Computed values

* amorphous In-Ga-Zn oxide (In:Ga:Zn = 1:1:4), In atom (bonded to 5 O at 2.06 to 2.24 Å), defect-free, quenched sample 5: r2SCAN (remark: such values missed their lab check, which had only other elements; a learned potential made the glass) ¹¹⁵In quadrupolar coupling constant C_Q -194 MHz, η<sub>Q</sub> 0.84
* H-Si(111) surface with each top Si atom singly terminated, etch step (*Si)3SiBr + HCl(g) → (*Si)2SiBrCl + *SiH (HCl breaking the Si-Si back bond), periodic slab with a lateral area of 1.15 nm²: HSE06-D3(BJ)//r2SCAN+rVV10 (remark: its k-points omit Γ, so the gap may be too wide) calculated E<sub>gap</sub> (thin slab, incl. surface states, before reaction) 1.85 eV, slab valence band maximum (VBM) including surface states, relative to vacuum, before reaction -5.50 eV, E<sub>LUMO</sub> − E<sub>vac</sub> of the slab before reaction -3.65 eV
* dried amorphous SiO2, with strained, exposed Si and 1.4 free OH per nm², reaction O-H* + InMe3 → O-InMe2* + CH4 (first ligand exchange), 1.45 nm² cell: HSE06-D3(BJ)//r2SCAN+rVV10 (remark: not checked against measurements; may bind too strongly, as part of the slab is held; one patch of a glass that a learned potential made) reactant adsorption energy (negative if bound) -0.91 eV
* BAs (F-43m) with a substitutional tellurium concentration of 2.3×10²¹ cm⁻³ (6.25% of the arsenic sublattice), regularly spaced neutral dopants, constrained to the pristine r2SCAN cell, no SO coupling: LAK on r2SCAN geometries (remark: not checked against measurements) doping-induced valence band edge shift (aligned at the host cores) -0.101 eV, remaining spectral weight at the top of the valence band 99 %, percentage contribution of tellurium to the valence band maximum (VBM) 4.2 %, shift of the conduction band minimum on doping, referenced to the host atomic cores -0.180 eV, unfolded weight at the conduction band edge E<sub>c</sub> 99 %, atom-projected weight of Te at the conduction band edge E<sub>C</sub> 10 %
* TaF/Si-terminated TaSi<sub>2</sub>(10-12) with an Cl precoverage of 3.9 nm⁻², simulation cell of 1.53 nm² in the surface plane: rev-vdW-DF2 minimum adsorbate–surface Ta–Si distance 2.51 Å, nearest-neighbour distance from adsorbate Ta to surface Ta 2.98 Å, tantalum–fluorine bond length in the adsorbate 1.90 Å
* amorphous In-Zn oxide (In:Zn = 1:1), O atom (bonded to 4 In; 2.86 Å from the defect) at interstitial H (charge +1; as a hydroxyl; nearest metals Zn at 2.2 Å, In at 2.6 Å, In at 2.7 Å, In at 2.7 Å and In at 2.9 Å): r2SCAN (remark: such values missed their lab check; a learned potential made the glass) nuclear quadrupole coupling constant C_Q of ¹⁷O -2.61 MHz, η<sub>Q</sub> 0.61
* monoclinic ZrO<sub>2</sub>, F<sub>O</sub>-Cl<sub>O</sub> complex, charge -1, spin 1/2, on the O site with 3 Zr at a mean 2.09 Å and the O site with 3 Zr at a mean 2.09 Å, about C1 symmetry, nucleus: Zr with 5 O at 2.11 to 2.27 Å, 1 F at 2.35 Å and 1 Cl at 2.41 Å, 4.52 Å from the atom with the most spin: PBEsol on HSE06 geometries (remark: hardly checked against measurements for such a metal; this charge is never the stable one; the orbital term is left out, and may be large; the isotropic part lacks core polarization) ⁹¹Zr dipolar hyperfine term T (A∥ = a<sub>iso</sub> + 2T) 0.55 MHz
* bare anatase TiO2(101), etch step *OH + *OH → *O + H2O(g) (H2O forming from OH and a neighbouring OH; once the site has reacted with 2 HBr), 1.16 nm² cell: HSE06-D3(BJ)//r2SCAN+rVV10 (remark: not checked against measurements; the initial surface may have a lower form) forward barrier height ΔE‡ 0.93 eV, E<sub>a</sub>,rev (from adsorbed products) 0.41 eV
* fragmentation of adsorbed AlH(CH<sub>3</sub>)Cl into AlHCl and CH<sub>3</sub> adspecies on Al-terminated Ni<sub>2</sub>Al<sub>3</sub>(10-11): RPBE//rev-vdW-DF2 (remark: this method puts whole depositions too far uphill) energy change of the surface reaction, each species adsorbed on its own -0.01 eV
* baddeleyite-type HfO<sub>2</sub>, V<sub>O</sub>-W<sub>Hf</sub> complex, on a 3-coordinated O (⟨O–Hf⟩ = 2.08 Å), M = 2 μB (q = +2) and 1 μB (q = +1), metastable structure at q = +2, +1: HISS (remark: such values missed their lab check) free-to-bound emission linewidth at 0 K (electron capture in charge state +2) 0.49 eV
* oxygen vacancy (V_O) in the vicinity of the HfO<sub>2</sub>/GaN(0001) interface, 3.3 Å deep in a-HfO<sub>2</sub> on Ga-face GaN (0001), interface 1, 4 Hf neighbours: HISS (remark: one site in one model; not converged with the cell's size; the same calculation in HSE06 missed its lab check) effective electron correlation energy, U_eff, of the defect in charge state 0 1.01 eV, effective electron correlation energy, U_eff, of the defect in charge state -1 -0.04 eV
* bare CoSi2(111), ending in a Si-Co-Si trilayer, Ti atom (bonded to 4 I, and to Co and 3 Si of the surface) of intact adsorbed TiI4, coverage 0.91 per nm²: PBEsol ΔSCF on r2SCAN+rVV10 geometries (remark: its lab check passed, but had no case like this; partly dissociated, with a bond stretched by over 18%; its calibration, in a metal, may not carry over; at best metastable, as a reacted form is lower; less sure for a transition metal in a compound) E<sub>B</sub>(Ti 2p3/2) (E<sub>F</sub> = 0, calibrated to one experimental line) 454.77 eV